According to hybrid DFT (HSE06), Mg replacing Si neighboring an interstitial H atom in α-quartz silicon dioxide (remark: the host may rearrange around Mg_Si–H_i(+1); the host may rearrange around Mg_Si(0)) has an association energy (positive means attraction) for (Mg_Si-H_i)⁺ formed from Mg_Si⁰ + H_i⁺ of 1.83 eV.